Computed values

Within HSE06+D3, CdSbO2F [P2_1/m] (+1% uniaxial deformation along [010]) is found to have a V/N of 16 Å^3/atom.
Sn6TeSe [Pmm2] (-0.8% biaxial strain in the (010) plane) was studied in PBEsol, where its computed energy band gap equals 0.0 eV.
ScAu2O4 [I41/a] was studied in SevenNet-l3i5 (machine-learned potential), where its compression modulus equals 153 GPa.
Within PBEsol, a sheet of BiSbTe3 (+1% uniaxial strain along a shortest lattice vector) is found to have a lateral strain ε_lat (in-plane) of -0.268 %.
Ni4Au3In3 [P2/m] was studied in HSE06, where its electronic density of states near the Fermi level (within about 0.2 eV) equals 0.333 states/eV per atom.
TiAgGa [P6_3/mmc] (under biaxial strain of +0.5% in the (0001) plane) was studied in SevenNet-0 (machine-learned potential), where its strain-induced change in total energy equals 0.466 meV atom⁻¹ and its mean in-plane stress σ∥ (positive = tensile) equals 0.879 GPa.
Within r2SCAN, Ga8N3As4Sb [P3m1] is found to have an enthalpy of formation of -0.1 eV atom⁻¹.
BaCaBiBr [R-3m] was studied in PBEsol, where its V/N equals 38 Å^3/atom.
C6H8N10O10 [P-1] (+1% biaxial strain in the (001) plane, other dimensions held) was studied in rVV10, where its strain-induced change in total energy equals 0.389 meV atom⁻¹ and its mean in-plane stress σ∥ (positive = tensile) equals 0.609 GPa.
HfTiMo2O10 [P-1] was studied in HLE17, where its computed min. direct gap equals 2.313 eV.
Pb2GaNbO6 [Fm-3m] was studied in HSE06, where its computed energy band gap equals 3.8 eV.
C12H10Cl2CdN2O4 [P-1] was studied in HSE06+D3(BJ) (remark: doubtful), where its direction-averaged hole mass mh (harmonic mean) equals 1.694 m0.
Within r2SCAN, antiperovskite La3InN (+4.5% biaxial strain parallel to (001), zero out-of-plane strain) (remark: without LO-TO splitting) is found to have a highest-frequency Γ mode without LO–TO splitting of 283 cm⁻¹.
Nb5WCr4 [P4/mmm] was studied in PBEsol, where its ρ_calc equals 9.595 g cm⁻³, its mean distance to the closest neighbouring atom equals 2.669 Å, its unit-cell edge length a equals 3.094 Å, its lattice parameter c equals 15.48 Å and its mean bond length between the Cr site and its 8 nearest neighbours equals 2.665 Å.
Within PBEsol, TlAuCdS2 [P2/c] is found to have an enthalpy of formation of -0.3 eV atom⁻¹.
Within r2SCAN+D3(BJ), carbon disulfide [P4_2/mnm] is found to have a compression modulus of 5 GPa.